Simulation summary

## H interstitial near the interface of SiO2 and Si0.75Ge0.25(110) strained to Si, 5.2 Å from interface 2 in a-SiO2, bonded to 1 O for q = +1 and to 1 Si for q = -1
HISS results
remark: one site in one model; a metastable level in HSE06; its depth differs with its charge; the same calculation in HSE06 missed its lab check
thermodynamic charge transition level ε(0/-1) referenced to the Si0.75Ge0.25 valence band maximum: 0.68 eV